We ran HISS on interstitial Ga near the a-HfO2/a-In3GaZn2O8 interface (3.5 Å into the amorphous HfO2 from interface 1, bonded to 5 O at charge +3, bonded to 1 Hf + 3 O at charge +1) (remark: one site in one model; one charge is only metastable; not converged with the cell's size; the same calculation in HSE06 missed its lab check) and found that its E_t − E_v (+3/+2), a-In3GaZn2O8 is 4.02 eV and its E_t − E_v (+3/+1), a-In3GaZn2O8 is 3.43 eV.